Simulation summary

compound & symmetry & theory & formation enthalpy [eV atom⁻¹] \\
\hline
Be5 Nb1 Rh6 & #71 & r2SCAN & -0.64 \\
Li2 Se4 Si1 Sr1 & #121 & r2SCAN & -1.39 \\
Br1 Cl2 Cr1 & #12 & r2SCAN+rVV10 & -1.42 \\
Al8 Fe3 & #15 & r2SCAN & -0.22 \\
Li2Al2SiO6 & C222 & r2SCAN & -2.97 \\
Ga1 Te3 Y1 & #36 & r2SCAN+rVV10 & -0.99 \\
β-VTeO4 & P21/c & r2SCAN & -1.86 \\
In3AlP4 & I-42m & HSE06 & -0.43 \\